Calculated properties

crystal & case & functional & remark & molecular adsorption energy (negative if bound) [eV] \\
\hline
amorphous HfO2 with 6.7 OH per nm² & imidazole adsorbed, 1.19 nm² cell & rev-vdW-DF2//r2SCAN+rVV10 & not checked against measurements; one patch of a glass that a learned potential made & -1.34 \\